SCAN gives BaGa2Se4 (#66) (+2.25% biaxial strain in the (010) plane, other dimensions held) a calculated band gap of 2.20 eV.
MS2 predicts that HfTaWN3 (P3m1) has a formation energy from the elements of -0.83 eV atom⁻¹.
HSE12 predicts that VW3Se5Te3 (#156) has a net magnetization of 0.14 μB per atom.
LDA predicts that NbCo4Pt (#216) (-1.5% biaxial strain in the (001) plane) has a DOS within ~0.2 eV of EF of 1.642 states/eV per atom, a spin polarization near the Fermi level of -59.70 %, a largest on-site spin moment of 0.886 μB, an E_MAE (easy axis > 0) of -0.171 meV/atom, a MCA energy density (+ easy axis, − easy plane) of -2.388 MJ/m³ and an orbital part of the moment on the most strongly magnetic element of 0.033 μB.
DD-RSH-CAM gives RbPbBr3 (R-3c) a calculated minimum vertical band gap of 3.635 eV.
MACE-MPA-0 (machine-learned potential) predicts that Fe5Ni6Sn (C2/m) has a shear modulus (VRH average) of 69.46 GPa, a Hill-averaged Young's modulus of 182.7 GPa, a Poisson's ratio (Voigt–Reuss–Hill average) of 0.315, an isotropic aggregate VP of 5.467 km/s, an isotropic aggregate VS of 2.840 km/s and a Debye temperature from elastic constants of 412.7 K.
PBEsol gives SrZrO3 (#63) (+5.4% shear strain between [100] and [001]) (remark: doubtful) a directionally averaged hole effective mass (harmonic mean) of 1.916 m₀.
r²SCAN predicts that BaMoSe3 (#194) (at 2 GPa) has a relative volume change of -3.856 %.
r²SCAN gives GeRhF6 (#148) a formation energy from the elements of -2.13 eV atom⁻¹.
r²SCAN gives VMo3 (Fm-3m) (at 5 GPa) a DOS within ~0.2 eV of EF of 0.500 states/eV per atom, a mean magnitude of the group velocity on the Fermi surface of 6.840 10⁵ m/s, a shear modulus (VRH average) of 114.7 GPa, a Hill-averaged Young's modulus of 302.2 GPa, an elastic stiffness constant C11 of 490.7 GPa and an elastic stiffness constant C12 of 169.3 GPa.
PBEsol predicts that HfMn2Zn3 (#123) has a volume of 14.4 Å3/atom.
r2SCAN+D3(BJ) gives C8H14O4 (#1) (+1% biaxial strain in the (010) plane, other dimensions held) (remark: doubtful) a me* of 6.85 m₀.
EAM (force field) predicts that Pt5Ag3 (Amm2) (remark: without LO-TO splitting) has an ω_max(Γ) of 204 1/cm.
B3PW91 gives Cs2TeO2F4 (I4/mmm) (at 4 GPa) a calculated minimum vertical band gap of 5.596 eV.
PBE0 gives CuAu-ordered CuInS2 (#115) (+1.6% biaxial strain in the (001) plane) a calculated band gap of 1.25 eV. When unstrained CuInS2 (I-42d) is measured, the band gap is 1.54 eV (direct).
SCAN predicts that ordered GaTe0.5S0.5 (#123) (on the lattice of Al2TeS) has a DOS within ~0.2 eV of EF of 0.316 states/eV per atom and a mean magnitude of the group velocity on the Fermi surface of 9.323 10⁵ m/s.